Relaxed structures from a DFT study of interstitial B at the metastable form of the coincidence interface of RuAl(110) with O-terminated α-quartz SiO2(0001)

They can include metastable forms and reference structures, such as a clean host or a free molecule. Learned potentials proposed many of the starting structures, and made any amorphous part.

A slab (Al66BO72Ru66Si30, net moment 7.1 μB), relaxed in r2SCAN with the first 38 atoms held:
235
Lattice="0 8.4365 0 -14.9137 0 0 0 0 36.83" pbc="T T F"
Si -7.109 1.477 15.143
Si -12.149 1.539 15.18
Si -4.589 5.694 15.153
Si -9.642 5.775 15.157
Si -14.53 5.957 15.245
Si -2.191 1.655 15.305
O -5.841 2.028 15.995
O -3.254 6.054 16.011
O -13.243 0.809 16.136
O -10.845 1.827 16.102
O -10.687 4.999 16.139
O -5.65 5.104 16.231
O -13.221 6.101 16.18
O -8.434 6.204 16.172
O -8.008 0.705 16.287
O -0.905 1.721 16.315
O -3.345 1.263 16.419
O -0.666 5.483 16.441
Al -2.251 5.518 17.443
Al -5.066 1.272 17.483
Al -14.29 1.354 17.501
Ru -9.938 3.483 17.603
Ru -6.444 3.463 17.618
Al -10.987 1.09 17.748
Al -8.128 5.328 17.744
Al -11.145 5.762 17.732
Ru -9.379 7.643 17.661
Ru -12.75 7.711 17.687
Ru -3.587 7.673 17.713
Al -8.199 1.656 17.82
Ru -0.695 3.489 17.815
Al -14.022 5.457 17.786
Ru -6.732 7.784 17.778
Al -2.129 1.328 17.915
Ru -3.637 3.45 17.902
Al -5.231 5.747 17.865
Ru -0.716 7.587 17.907
Ru -12.616 3.34 17.99
O -3.821 2.892 6.539
O -10.695 7.763 6.499
O -8.729 2.83 6.587
O -1.264 7.031 6.573
O -6.33 7.067 6.593
O -13.5 3.031 6.667
O -9.627 2.009 7.65
O -4.758 2.113 7.599
O -12.021 5.123 7.563
O -2.283 6.342 7.618
O -7.225 6.279 7.683
O -12.546 6.458 7.765
Si -13.149 3.914 7.931
Si -11.301 7.563 7.981
Si -8.736 3.276 8.14
Si -3.82 3.349 8.089
Si -6.302 7.538 8.138
Si -1.307 7.548 8.105
O -1.893 0.547 8.483
O -12.093 0.377 8.633
O -4.467 4.713 8.588
O -6.962 0.452 8.655
O -9.454 4.584 8.673
O -14.401 4.665 8.665
O -12.457 2.996 9.1
O -7.484 2.982 9.123
O -2.606 3.001 9.09
O -10.189 7.08 9.074
O -5.051 7.221 9.111
O -0.147 7.215 9.167
Si -12.056 1.57 9.707
Si -2.029 1.614 9.683
Si -4.547 5.822 9.748
Si -6.996 1.593 9.787
Si -14.494 5.814 9.769
Si -9.589 5.757 9.759
O -10.559 1.694 10.327
O -0.613 1.909 10.381
O -8.134 6.031 10.435
O -5.542 1.826 10.461
O -13.072 6.062 10.488
O -3.117 6.085 10.458
O -3.045 1.03 10.81
O -8.037 1.142 10.943
O -13.061 1.203 10.948
O -5.605 5.307 10.86
O -0.61 5.371 10.947
O -10.581 5.278 10.955
Si -9.538 1.323 11.506
Si -4.47 1.254 11.524
Si -7.06 5.506 11.523
Si -14.528 1.446 11.556
Si -12.029 5.561 11.597
Si -2.06 5.598 11.58
O -4.972 8.287 12.148
O -7.488 4.095 12.196
O -2.527 4.18 12.2
O -9.948 8.375 12.236
O -0.192 0.1 12.255
O -12.524 4.219 12.346
O -9.568 2.527 12.596
O -4.301 2.311 12.748
O -14.515 2.57 12.732
O -6.953 6.622 12.693
O -11.962 6.725 12.718
O -2 6.704 12.778
Si -8.537 3.542 13.297
Si -3.448 3.535 13.341
Si -5.948 7.715 13.303
Si -10.984 7.83 13.34
Si -13.544 3.64 13.443
Si -1.097 7.883 13.409
O -6.798 0.495 13.922
O -11.862 0.62 13.9
O -4.43 4.652 13.942
O -9.295 4.821 13.919
O -14.431 4.823 14.111
O -2.047 0.528 14.164
O -7.825 2.78 14.526
O -5.09 7.087 14.512
O -2.516 3.05 14.593
O -10.2 7.173 14.587
O -0.129 7.316 14.581
O -12.749 2.947 14.667
Ru -6.614 1.346 19.704
Ru -12.63 1.454 19.656
Ru -3.613 5.54 19.717
Ru -9.621 5.59 19.74
Ru -0.624 1.334 19.806
Ru -9.636 1.36 19.779
Ru -3.712 1.393 19.787
Al -8.137 3.476 19.764
Ru -12.596 5.539 19.769
Ru -6.676 5.598 19.781
Ru -0.724 5.642 19.752
Al -11.119 7.683 19.755
Al -5.127 7.684 19.807
Al -2.119 3.45 19.902
Al -14.215 3.522 19.941
Al -11.002 3.501 19.915
Al -5.22 3.5 19.856
Al -14.03 7.692 19.863
Al -8.161 7.697 19.859
Al -2.234 7.738 19.886
Al -8.118 1.348 21.871
Al -14.079 1.365 21.934
Al -11.142 1.378 21.884
Al -5.171 1.373 21.905
Al -2.171 1.357 21.905
Ru -12.612 3.48 21.937
Ru -9.593 3.464 21.938
Ru -6.668 3.483 21.909
Ru -3.662 3.468 21.931
Al -14.113 5.589 21.912
Al -11.104 5.575 21.896
Al -8.165 5.604 21.898
Al -5.124 5.577 21.867
Al -2.179 5.591 21.925
Ru -12.588 7.689 21.911
Ru -9.656 7.702 21.909
Ru -6.637 7.687 21.911
Ru -3.674 7.695 21.923
Ru -0.665 7.693 21.931
Ru -0.693 3.473 21.992
Ru -12.6 1.359 24.028
Ru -9.64 1.375 24.004
Ru -6.645 1.366 23.997
Ru -3.656 1.361 24.021
Ru -0.688 1.373 24.038
Al -11.132 3.474 24.039
Al -8.133 3.476 24.045
Al -5.142 3.47 24.021
Ru -12.608 5.587 24.02
Ru -9.642 5.574 24.021
Ru -6.63 5.582 23.982
Ru -3.666 5.588 24.025
Ru -0.684 5.575 24.039
Al -14.096 7.692 24.048
Al -8.168 7.69 23.997
Al -5.147 7.696 24.011
Al -2.155 7.69 24.027
Al -14.078 3.472 24.082
Al -2.199 3.475 24.088
Al -11.109 7.691 24.058
Al -8.134 1.391 26.023
Al -8.119 5.555 26.018
Al -14.11 1.364 26.121
Al -11.113 1.357 26.11
Al -5.164 1.366 26.101
Al -14.103 5.583 26.122
Al -11.126 5.588 26.111
Al -5.169 5.581 26.105
Ru -6.696 7.693 26.113
Ru -3.658 7.691 26.111
Al -2.19 1.377 26.168
Ru -12.57 3.471 26.201
Ru -9.593 3.476 26.208
Ru -6.667 3.472 26.161
Ru -3.705 3.474 26.185
Ru -0.687 3.474 26.182
Al -2.192 5.571 26.168
Ru -12.599 7.694 26.167
Ru -0.688 7.691 26.161
Ru -9.564 7.687 26.26
B -7.997 7.706 27.813
Al -5.141 7.693 28.042
Ru -9.589 1.194 28.204
Ru -6.757 1.314 28.18
Al -14.121 3.473 28.222
Al -2.182 3.474 28.201
Ru -6.759 5.635 28.182
Ru -9.591 5.749 28.199
Al -14.09 7.692 28.212
Al -2.23 7.691 28.177
Ru -12.593 1.412 28.282
Al -10.886 3.473 28.336
Al -5.28 3.475 28.269
Ru -12.595 5.535 28.284
Ru -0.674 1.333 28.359
Ru -3.771 1.385 28.373
Ru -8.089 3.474 28.397
Ru -3.771 5.562 28.375
Ru -0.674 5.614 28.355
Al -11.307 7.691 28.361
Ru -7.363 7.691 29.887
Al -5.388 0.802 30.179
Al -2.219 1.334 30.168
Al -2.215 5.608 30.168
Al -5.386 6.146 30.179
Ru -11.023 1.337 30.262
Al -14.056 1.679 30.296
Al -8.318 1.702 30.277
Ru -12.404 3.477 30.322
Al -8.324 5.247 30.278
Al -14.061 5.268 30.297
Ru -11.019 5.616 30.261
Ru -9.75 7.695 30.408

A slab (Al66O72Ru66Si30, net moment 8.4 μB), relaxed in r2SCAN with the first 38 atoms held:
234
Lattice="0 8.4365 0 -14.9137 0 0 0 0 36.83" pbc="T T F"
Si -7.109 1.477 15.143
Si -12.149 1.539 15.18
Si -4.589 5.694 15.153
Si -9.642 5.775 15.157
Si -14.53 5.957 15.245
Si -2.191 1.655 15.305
O -5.841 2.028 15.995
O -3.254 6.054 16.011
O -13.243 0.809 16.136
O -10.845 1.827 16.102
O -10.687 4.999 16.139
O -5.65 5.104 16.231
O -13.221 6.101 16.18
O -8.434 6.204 16.172
O -8.008 0.705 16.287
O -0.905 1.721 16.315
O -3.345 1.263 16.419
O -0.666 5.483 16.441
Al -2.251 5.518 17.443
Al -5.066 1.272 17.483
Al -14.29 1.354 17.501
Ru -9.938 3.483 17.603
Ru -6.444 3.463 17.618
Al -10.987 1.09 17.748
Al -8.128 5.328 17.744
Al -11.145 5.762 17.732
Ru -9.379 7.643 17.661
Ru -12.75 7.711 17.687
Ru -3.587 7.673 17.713
Al -8.199 1.656 17.82
Ru -0.695 3.489 17.815
Al -14.022 5.457 17.786
Ru -6.732 7.784 17.778
Al -2.129 1.328 17.915
Ru -3.637 3.45 17.902
Al -5.231 5.747 17.865
Ru -0.716 7.587 17.907
Ru -12.616 3.34 17.99
O -3.822 2.893 6.539
O -10.696 7.761 6.499
O -8.731 2.83 6.587
O -1.262 7.032 6.573
O -6.329 7.067 6.594
O -13.503 3.029 6.669
O -4.759 2.114 7.599
O -12.024 5.123 7.56
O -2.283 6.343 7.616
O -9.628 2.009 7.651
O -7.224 6.279 7.684
O -12.548 6.458 7.766
Si -13.15 3.914 7.931
Si -11.303 7.562 7.981
Si -8.737 3.277 8.14
Si -3.821 3.35 8.088
Si -6.302 7.538 8.138
Si -1.307 7.548 8.105
O -1.893 0.548 8.483
O -12.093 0.377 8.633
O -4.467 4.714 8.588
O -6.962 0.452 8.654
O -9.456 4.585 8.673
O -14.402 4.665 8.666
O -12.458 2.996 9.1
O -7.485 2.983 9.123
O -2.606 3.001 9.089
O -10.19 7.08 9.075
O -5.051 7.222 9.112
O -0.147 7.215 9.168
Si -12.057 1.57 9.706
Si -2.03 1.615 9.683
Si -4.546 5.823 9.748
Si -6.997 1.594 9.787
Si -14.495 5.815 9.77
Si -9.589 5.758 9.76
O -10.56 1.694 10.328
O -0.614 1.91 10.382
O -8.134 6.031 10.435
O -5.544 1.826 10.462
O -13.071 6.061 10.488
O -3.117 6.084 10.459
O -3.047 1.03 10.809
O -8.039 1.141 10.941
O -13.062 1.203 10.947
O -5.605 5.308 10.86
O -0.609 5.372 10.949
O -10.581 5.279 10.956
Si -9.539 1.323 11.506
Si -4.471 1.254 11.524
Si -7.06 5.506 11.522
Si -14.529 1.446 11.557
Si -12.03 5.561 11.597
Si -2.06 5.598 11.58
O -4.972 8.287 12.149
O -7.489 4.095 12.196
O -2.526 4.179 12.2
O -9.949 8.375 12.235
O -0.193 0.1 12.255
O -12.524 4.218 12.346
O -9.568 2.526 12.596
O -4.301 2.311 12.748
O -14.515 2.57 12.732
O -6.953 6.622 12.693
O -11.962 6.725 12.718
O -2.001 6.704 12.779
Si -8.537 3.542 13.297
Si -3.448 3.535 13.342
Si -5.948 7.715 13.303
Si -10.984 7.83 13.34
Si -13.545 3.64 13.443
Si -1.098 7.883 13.409
O -6.798 0.495 13.922
O -11.863 0.619 13.9
O -4.43 4.652 13.942
O -9.295 4.821 13.919
O -14.431 4.823 14.111
O -2.048 0.528 14.164
O -7.825 2.78 14.526
O -5.09 7.087 14.512
O -2.517 3.05 14.593
O -10.2 7.173 14.587
O -0.129 7.316 14.582
O -12.749 2.947 14.667
Ru -6.615 1.342 19.705
Ru -12.627 1.453 19.654
Ru -3.615 5.542 19.717
Ru -9.62 5.591 19.741
Ru -0.724 5.645 19.747
Ru -0.625 1.332 19.802
Ru -9.635 1.358 19.78
Ru -3.713 1.393 19.787
Al -8.136 3.475 19.769
Ru -12.594 5.54 19.767
Ru -6.676 5.601 19.783
Al -11.117 7.683 19.754
Al -5.125 7.684 19.808
Al -14.215 3.522 19.936
Al -10.999 3.501 19.914
Al -5.222 3.5 19.854
Al -2.121 3.451 19.898
Al -14.024 7.693 19.867
Al -8.163 7.697 19.864
Al -2.239 7.738 19.893
Al -14.081 1.364 21.922
Al -11.133 1.382 21.889
Al -8.12 1.351 21.872
Al -5.17 1.375 21.903
Al -2.172 1.355 21.901
Ru -12.612 3.48 21.929
Ru -9.595 3.465 21.94
Ru -6.663 3.483 21.913
Ru -3.66 3.468 21.927
Al -14.116 5.59 21.9
Al -11.096 5.57 21.899
Al -8.168 5.6 21.899
Al -5.123 5.574 21.865
Al -2.179 5.593 21.921
Ru -12.577 7.688 21.917
Ru -9.659 7.702 21.919
Ru -6.635 7.686 21.916
Ru -3.685 7.695 21.936
Ru -0.665 7.693 21.929
Ru -0.695 3.473 21.983
Ru -12.607 1.352 24.009
Ru -9.628 1.372 24.018
Ru -6.643 1.364 23.993
Ru -3.658 1.355 24.019
Ru -0.687 1.371 24.03
Al -11.133 3.474 24.026
Al -8.128 3.476 24.037
Al -5.137 3.47 24.012
Ru -12.613 5.593 24.001
Ru -9.631 5.578 24.034
Ru -6.628 5.583 23.977
Ru -3.667 5.594 24.023
Ru -0.683 5.576 24.031
Al -14.092 7.692 24.049
Al -8.164 7.69 24.009
Al -2.151 7.69 24.024
Al -14.083 3.472 24.063
Al -2.197 3.474 24.077
Al -11.086 7.692 24.097
Al -5.179 7.695 24.06
Al -8.095 1.411 26.04
Al -8.08 5.533 26.034
Al -14.111 1.359 26.113
Al -11.158 1.38 26.065
Al -5.159 1.356 26.098
Ru -6.643 3.471 26.146
Al -14.105 5.587 26.114
Al -11.172 5.565 26.066
Al -5.165 5.589 26.101
Ru -6.729 7.693 26.148
Ru -3.642 7.691 26.112
Al -2.181 1.376 26.161
Ru -12.592 3.471 26.174
Ru -9.594 3.475 26.197
Ru -3.696 3.473 26.172
Ru -0.684 3.474 26.166
Al -2.182 5.57 26.162
Ru -12.596 7.693 26.18
Ru -0.681 7.691 26.155
Ru -9.534 7.685 26.39
Al -5.118 7.691 28.025
Ru -9.669 1.215 28.101
Ru -9.667 5.734 28.097
Ru -6.71 1.363 28.214
Al -14.119 3.473 28.206
Al -5.244 3.473 28.25
Al -2.167 3.473 28.192
Ru -6.711 5.581 28.217
Al -14.102 7.692 28.215
Al -2.21 7.69 28.174
Ru -12.604 1.415 28.281
Al -10.927 3.474 28.3
Ru -12.605 5.533 28.283
Ru -0.669 1.337 28.355
Ru -3.743 1.389 28.363
Ru -8.1 3.473 28.366
Ru -3.742 5.556 28.365
Ru -0.669 5.609 28.352
Al -11.351 7.692 28.427
Ru -7.237 7.689 29.701
Al -5.322 0.797 30.174
Ru -11.003 1.317 30.243
Al -2.2 1.338 30.174
Al -8.355 1.665 30.188
Al -8.359 5.279 30.189
Ru -10.997 5.631 30.242
Al -2.196 5.602 30.174
Al -5.32 6.147 30.175
Al -14.055 1.708 30.294
Ru -12.373 3.475 30.32
Al -14.057 5.239 30.295
Ru -9.635 7.692 30.298

A slab (Al66BO72Ru66Si30, net moment 4.1 μB), relaxed in r2SCAN with the first 38 atoms held:
235
Lattice="0 8.4365 0 -14.9137 0 0 0 0 36.83" pbc="T T F"
Si -7.109 1.477 15.143
Si -12.149 1.539 15.18
Si -4.589 5.694 15.153
Si -9.642 5.775 15.157
Si -14.53 5.957 15.245
Si -2.191 1.655 15.305
O -5.841 2.028 15.995
O -3.254 6.054 16.011
O -13.243 0.809 16.136
O -10.845 1.827 16.102
O -10.687 4.999 16.139
O -5.65 5.104 16.231
O -13.221 6.101 16.18
O -8.434 6.204 16.172
O -8.008 0.705 16.287
O -0.905 1.721 16.315
O -3.345 1.263 16.419
O -0.666 5.483 16.441
Al -2.251 5.518 17.443
Al -5.066 1.272 17.483
Al -14.29 1.354 17.501
Ru -9.938 3.483 17.603
Ru -6.444 3.463 17.618
Al -10.987 1.09 17.748
Al -8.128 5.328 17.744
Al -11.145 5.762 17.732
Ru -9.379 7.643 17.661
Ru -12.75 7.711 17.687
Ru -3.587 7.673 17.713
Al -8.199 1.656 17.82
Ru -0.695 3.489 17.815
Al -14.022 5.457 17.786
Ru -6.732 7.784 17.778
Al -2.129 1.328 17.915
Ru -3.637 3.45 17.902
Al -5.231 5.747 17.865
Ru -0.716 7.587 17.907
Ru -12.616 3.34 17.99
O -3.821 2.891 6.539
O -10.694 7.764 6.5
O -8.73 2.831 6.586
O -1.265 7.029 6.573
O -6.33 7.066 6.593
O -13.498 3.031 6.667
O -9.628 2.01 7.648
O -4.757 2.111 7.599
O -12.021 5.123 7.564
O -2.283 6.34 7.619
O -7.225 6.278 7.684
O -12.545 6.458 7.763
Si -13.148 3.913 7.931
Si -11.301 7.563 7.981
Si -8.736 3.276 8.139
Si -3.82 3.349 8.089
Si -6.302 7.537 8.138
Si -1.307 7.546 8.105
O -1.893 0.546 8.483
O -12.092 0.377 8.634
O -4.468 4.711 8.59
O -6.962 0.451 8.655
O -9.455 4.583 8.674
O -14.4 4.664 8.666
O -12.456 2.996 9.101
O -7.485 2.981 9.123
O -2.605 3 9.089
O -10.189 7.079 9.075
O -5.05 7.22 9.111
O -0.147 7.214 9.167
Si -12.056 1.57 9.707
Si -2.029 1.614 9.683
Si -4.546 5.822 9.749
Si -6.997 1.592 9.787
Si -14.494 5.814 9.77
Si -9.588 5.757 9.76
O -10.558 1.693 10.327
O -0.613 1.908 10.381
O -8.133 6.03 10.435
O -5.542 1.826 10.46
O -13.071 6.061 10.487
O -3.116 6.084 10.458
O -3.045 1.03 10.81
O -8.037 1.141 10.943
O -13.061 1.203 10.948
O -5.603 5.308 10.862
O -0.609 5.37 10.948
O -10.58 5.278 10.956
Si -9.538 1.323 11.507
Si -4.47 1.254 11.524
Si -7.06 5.505 11.523
Si -14.527 1.446 11.556
Si -12.029 5.561 11.597
Si -2.059 5.598 11.58
O -4.972 8.287 12.148
O -7.488 4.095 12.197
O -2.526 4.179 12.2
O -9.948 8.375 12.236
O -0.192 0.1 12.255
O -12.523 4.219 12.346
O -9.568 2.527 12.596
O -4.301 2.311 12.748
O -14.515 2.57 12.732
O -6.953 6.622 12.694
O -11.962 6.726 12.717
O -2 6.704 12.777
Si -8.537 3.542 13.298
Si -3.447 3.535 13.341
Si -5.948 7.715 13.303
Si -10.984 7.83 13.34
Si -13.544 3.64 13.443
Si -1.097 7.883 13.409
O -6.798 0.495 13.922
O -11.862 0.62 13.9
O -4.43 4.652 13.942
O -9.295 4.821 13.919
O -14.431 4.823 14.111
O -2.047 0.528 14.164
O -7.826 2.78 14.526
O -5.09 7.087 14.512
O -2.517 3.05 14.593
O -10.201 7.173 14.587
O -0.129 7.316 14.582
O -12.749 2.947 14.667
Ru -6.615 1.344 19.708
Ru -12.627 1.452 19.656
Ru -3.618 5.541 19.721
Ru -9.62 5.589 19.744
Ru -0.624 1.332 19.804
Ru -9.634 1.359 19.782
Ru -3.715 1.391 19.789
Al -8.134 3.475 19.763
Ru -12.594 5.537 19.768
Ru -6.676 5.6 19.784
Ru -0.723 5.641 19.75
Al -11.115 7.682 19.753
Al -5.127 7.684 19.805
Al -2.123 3.449 19.894
Al -14.211 3.521 19.937
Al -10.999 3.5 19.915
Al -5.223 3.499 19.855
Al -14.032 7.691 19.859
Al -8.16 7.696 19.861
Al -2.237 7.736 19.887
Al -8.116 1.346 21.88
Al -14.076 1.366 21.928
Al -11.135 1.377 21.891
Al -5.177 1.373 21.911
Al -2.173 1.355 21.9
Ru -12.603 3.482 21.933
Ru -9.587 3.464 21.939
Ru -6.672 3.481 21.914
Ru -3.664 3.469 21.925
Al -14.11 5.588 21.909
Al -11.094 5.574 21.905
Al -8.163 5.604 21.908
Al -5.14 5.574 21.879
Al -2.176 5.591 21.922
Ru -12.586 7.689 21.899
Ru -9.651 7.702 21.911
Ru -6.634 7.686 21.914
Ru -3.68 7.691 21.928
Ru -0.668 7.693 21.929
Ru -0.697 3.472 21.975
Ru -12.599 1.368 24.027
Ru -9.63 1.373 24.02
Ru -6.647 1.367 24.017
Ru -3.658 1.361 24.017
Ru -0.687 1.363 24.027
Al -14.101 3.472 24.04
Al -11.102 3.476 24.038
Al -5.146 3.471 24.011
Ru -12.601 5.578 24.022
Ru -6.651 5.576 24.014
Ru -3.668 5.587 24.015
Ru -0.68 5.582 24.035
Al -14.087 7.691 24.034
Al -11.133 7.689 24.03
Al -8.15 7.692 24.005
Al -5.156 7.692 24.024
Al -2.165 7.687 24.035
Al -8.132 3.474 24.055
Al -2.189 3.475 24.064
Ru -9.627 5.577 24.052
Al -14.102 1.355 26.119
Al -11.124 1.367 26.132
Al -8.128 1.352 26.094
Al -5.148 1.364 26.112
Al -2.183 1.362 26.145
Ru -12.607 3.474 26.119
Ru -6.637 3.473 26.138
Ru -3.685 3.469 26.147
Al -14.087 5.584 26.133
Al -5.163 5.579 26.098
Al -2.2 5.576 26.149
Ru -9.654 7.693 26.131
Ru -6.636 7.686 26.105
Ru -3.662 7.694 26.125
Ru -0.679 7.683 26.146
Ru -9.555 3.473 26.228
Ru -0.684 3.468 26.156
Al -11.127 5.582 26.157
Al -8.133 5.587 26.165
Ru -12.623 7.689 26.164
Al -11.153 3.409 28.12
Al -8.152 7.711 28.082
Ru -6.657 1.376 28.231
Al -14.079 3.457 28.166
Al -2.176 3.482 28.177
Al -14.096 7.685 28.239
Al -11.176 7.705 28.236
Al -5.122 7.675 28.185
Al -2.21 7.678 28.17
Ru -12.625 1.34 28.335
Ru -9.641 1.346 28.26
Ru -0.674 1.334 28.307
Ru -3.697 1.387 28.339
Al -5.195 3.474 28.263
Ru -6.62 5.611 28.303
Ru -3.733 5.558 28.282
Ru -0.67 5.591 28.292
Ru -7.998 3.506 28.41
Ru -12.603 5.586 28.377
Ru -9.709 5.638 28.352
B -11.129 4.997 29.742
Al -2.234 5.576 30.121
Al -5.211 0.985 30.227
Al -2.166 1.362 30.165
Ru -9.789 3.424 30.212
Ru -6.892 7.607 30.177
Ru -9.472 7.735 30.246
Al -8.128 1.465 30.325
Al -14.152 1.698 30.295
Ru -12.474 3.483 30.335
Al -14.269 5.081 30.267
Al -8.124 5.325 30.343
Ru -11.057 1.154 30.354

A slab (Al66O72Ru66Si30, net moment 4.6 μB), relaxed in r2SCAN with the first 38 atoms held:
234
Lattice="0 8.4365 0 -14.9137 0 0 0 0 36.83" pbc="T T F"
Si -7.109 1.477 15.143
Si -12.149 1.539 15.18
Si -4.589 5.694 15.153
Si -9.642 5.775 15.157
Si -14.53 5.957 15.245
Si -2.191 1.655 15.305
O -5.841 2.028 15.995
O -3.254 6.054 16.011
O -13.243 0.809 16.136
O -10.845 1.827 16.102
O -10.687 4.999 16.139
O -5.65 5.104 16.231
O -13.221 6.101 16.18
O -8.434 6.204 16.172
O -8.008 0.705 16.287
O -0.905 1.721 16.315
O -3.345 1.263 16.419
O -0.666 5.483 16.441
Al -2.251 5.518 17.443
Al -5.066 1.272 17.483
Al -14.29 1.354 17.501
Ru -9.938 3.483 17.603
Ru -6.444 3.463 17.618
Al -10.987 1.09 17.748
Al -8.128 5.328 17.744
Al -11.145 5.762 17.732
Ru -9.379 7.643 17.661
Ru -12.75 7.711 17.687
Ru -3.587 7.673 17.713
Al -8.199 1.656 17.82
Ru -0.695 3.489 17.815
Al -14.022 5.457 17.786
Ru -6.732 7.784 17.778
Al -2.129 1.328 17.915
Ru -3.637 3.45 17.902
Al -5.231 5.747 17.865
Ru -0.716 7.587 17.907
Ru -12.616 3.34 17.99
O -3.819 2.894 6.539
O -10.696 7.764 6.5
O -8.731 2.83 6.588
O -1.264 7.032 6.573
O -6.329 7.068 6.593
O -13.501 3.031 6.668
O -4.757 2.115 7.598
O -12.022 5.124 7.563
O -2.284 6.344 7.618
O -9.63 2.011 7.651
O -7.225 6.28 7.683
O -12.547 6.459 7.765
Si -13.15 3.915 7.931
Si -11.303 7.564 7.982
Si -8.737 3.277 8.14
Si -3.82 3.352 8.088
Si -6.302 7.539 8.138
Si -1.308 7.549 8.105
O -1.893 0.549 8.483
O -12.094 0.378 8.634
O -4.467 4.715 8.588
O -6.963 0.453 8.654
O -9.455 4.587 8.673
O -14.402 4.666 8.665
O -12.459 2.997 9.101
O -7.486 2.983 9.124
O -2.607 3.002 9.09
O -10.191 7.081 9.075
O -5.052 7.222 9.113
O -0.148 7.216 9.168
Si -12.058 1.571 9.707
Si -2.03 1.616 9.683
Si -4.547 5.824 9.748
Si -6.998 1.594 9.787
Si -14.495 5.815 9.77
Si -9.59 5.759 9.76
O -10.561 1.696 10.328
O -0.614 1.91 10.383
O -8.135 6.032 10.436
O -5.544 1.827 10.462
O -13.073 6.062 10.488
O -3.118 6.085 10.459
O -3.047 1.03 10.809
O -8.039 1.141 10.941
O -13.063 1.203 10.948
O -5.606 5.308 10.86
O -0.611 5.371 10.948
O -10.582 5.279 10.955
Si -9.54 1.323 11.506
Si -4.471 1.254 11.524
Si -7.061 5.506 11.523
Si -14.529 1.446 11.557
Si -12.03 5.561 11.597
Si -2.061 5.598 11.58
O -4.973 8.287 12.148
O -7.489 4.095 12.196
O -2.528 4.179 12.199
O -9.95 8.374 12.234
O -0.194 0.1 12.255
O -12.525 4.218 12.345
O -9.568 2.526 12.597
O -4.301 2.311 12.748
O -14.516 2.569 12.733
O -6.953 6.621 12.694
O -11.963 6.724 12.719
O -2.001 6.703 12.779
Si -8.538 3.542 13.298
Si -3.448 3.535 13.341
Si -5.948 7.715 13.303
Si -10.985 7.829 13.34
Si -13.545 3.64 13.443
Si -1.098 7.882 13.409
O -6.798 0.495 13.923
O -11.863 0.619 13.9
O -4.43 4.652 13.942
O -9.295 4.821 13.919
O -14.431 4.823 14.111
O -2.048 0.527 14.165
O -7.825 2.781 14.526
O -5.09 7.087 14.512
O -2.517 3.05 14.592
O -10.2 7.173 14.587
O -0.129 7.316 14.581
O -12.749 2.947 14.666
Ru -6.614 1.346 19.709
Ru -12.628 1.454 19.655
Ru -3.618 5.542 19.723
Ru -9.619 5.59 19.743
Ru -0.626 1.334 19.805
Ru -9.634 1.36 19.782
Ru -3.715 1.392 19.791
Al -8.133 3.476 19.763
Ru -12.594 5.538 19.767
Ru -6.675 5.6 19.785
Ru -0.725 5.642 19.751
Al -11.115 7.683 19.752
Al -5.127 7.685 19.805
Al -14.213 3.523 19.937
Al -10.999 3.501 19.914
Al -5.222 3.501 19.855
Al -2.125 3.451 19.896
Al -14.034 7.693 19.858
Al -8.157 7.698 19.859
Al -2.238 7.737 19.887
Al -8.112 1.347 21.879
Al -14.079 1.367 21.927
Al -11.135 1.378 21.887
Al -5.174 1.375 21.916
Al -2.176 1.358 21.903
Ru -12.604 3.484 21.932
Ru -9.585 3.466 21.939
Ru -6.668 3.482 21.915
Ru -3.668 3.472 21.93
Al -14.115 5.591 21.907
Al -11.094 5.576 21.902
Al -8.157 5.605 21.906
Al -5.141 5.576 21.884
Al -2.176 5.592 21.927
Ru -12.588 7.689 21.894
Ru -9.648 7.701 21.905
Ru -6.631 7.688 21.914
Ru -3.679 7.692 21.93
Ru -0.672 7.695 21.929
Ru -0.698 3.474 21.976
Ru -12.601 1.37 24.02
Ru -9.627 1.372 24.013
Ru -6.643 1.366 24.02
Ru -3.656 1.363 24.027
Ru -0.692 1.367 24.03
Al -14.101 3.474 24.039
Al -11.102 3.476 24.032
Al -5.15 3.472 24.025
Ru -12.605 5.583 24.016
Ru -9.62 5.574 24.046
Ru -6.652 5.576 24.022
Ru -3.671 5.588 24.022
Ru -0.678 5.584 24.042
Al -14.097 7.695 24.027
Al -11.13 7.689 24.015
Al -8.145 7.693 23.998
Al -5.151 7.693 24.026
Al -2.165 7.688 24.04
Al -8.123 3.472 24.055
Al -2.194 3.479 24.066
Al -8.123 1.347 26.09
Al -14.107 1.362 26.116
Al -11.121 1.374 26.11
Al -5.146 1.368 26.121
Ru -12.606 3.475 26.111
Al -11.127 5.581 26.127
Al -5.165 5.575 26.111
Ru -12.623 7.706 26.138
Ru -9.656 7.694 26.109
Ru -6.635 7.682 26.104
Ru -3.663 7.699 26.136
Al -2.177 1.366 26.163
Ru -9.545 3.467 26.216
Ru -6.648 3.472 26.161
Ru -3.685 3.47 26.158
Ru -0.69 3.477 26.151
Al -14.073 5.593 26.151
Al -8.142 5.585 26.182
Al -2.204 5.583 26.152
Ru -0.676 7.69 26.154
Al -14.087 3.463 28.137
Al -11.113 3.472 28.113
Al -8.154 7.711 28.056
Ru -9.664 1.338 28.227
Ru -6.669 1.385 28.234
Al -2.168 3.48 28.182
Al -14.062 7.674 28.232
Al -11.202 7.687 28.207
Al -5.126 7.677 28.185
Al -2.206 7.688 28.18
Ru -0.64 1.338 28.336
Ru -12.596 1.364 28.306
Al -5.204 3.475 28.275
Ru -12.587 5.541 28.334
Ru -9.719 5.642 28.315
Ru -6.63 5.608 28.323
Ru -3.73 5.558 28.295
Ru -0.674 5.601 28.286
Ru -3.697 1.392 28.365
Ru -8.036 3.517 28.468
Al -2.212 5.576 30.125
Al -5.238 0.975 30.232
Al -2.142 1.375 30.17
Ru -9.842 3.33 30.219
Al -14.209 5.139 30.243
Ru -6.908 7.591 30.157
Ru -9.51 7.678 30.18
Ru -11.077 1.078 30.328
Al -8.167 1.426 30.304
Al -14.06 1.78 30.291
Ru -12.367 3.527 30.265
Al -8.214 5.323 30.347
